First-principles data

cubic TiW3 (space group Fm-3m) by mBEEF (remark: doubtful: it includes the strain energy of another functional's geometry) => ΔEf -0.06 eV atom⁻¹